DFT results

ordered GaSb$_{0.5}$As$_{0.5}$ in Cm, #8 was studied in HSE06, where its enthalpy of mixing ΔH$_{mix}$ from the P63mc end members GaAs and GaSb equals 33.79 meV per atom.